Simulation summary

r2SCAN+rVV10 run on monoclinic C4H2CoN2O5S (P2_1) finished: ⟨q_Bader⟩(Co) = 1.46 e, ⟨q_Bader⟩(C) = 1.17 e, ⟨q_Bader⟩(O) = -1.25 e, ⟨q_Bader⟩(N) = -1.36 e, ⟨q_Bader⟩(H) = 0.65 e, ⟨q_Bader⟩(S) = 1.51 e
r2SCAN+rVV10 run on PuSe2I2 (P-1) finished: ⟨q_Bader⟩(Pu) = 1.77 e, ⟨q_Bader⟩(Se) = -0.37 e, ⟨q_Bader⟩(I) = -0.52 e
r2SCAN+rVV10 run on monoclinic MnS2 (C2/m) finished: ⟨q_Bader⟩(Mn) = 1.33 e, ⟨q_Bader⟩(S) = -0.67 e
r2SCAN meta-GGA run on monoclinic Hf2Ti3P2 (C2/m) finished: ⟨q_Bader⟩(Hf) = 0.96 e, ⟨q_Bader⟩(Ti) = 0.77 e, ⟨q_Bader⟩(P) = -2.11 e